Calculated properties

| formula | case | functional | remark | mean ICOHP of the intact back bonds to Mo before the modification (surface Mo bonded to 1 Br of the added atoms) [eV] | mean ICOHP of the intact back bonds to Mo after the modification (surface Mo bonded to 1 Br of the added atoms) [eV] |
|---|---|---|---|---|---|
| Br-covered Mo(110) at a coverage of 7.2 Br atoms/nm², starting from the clean surface | 0.84 nm² surface cell | r2SCAN+rVV10 | from a provisional projection | -2.27 | -2.22 |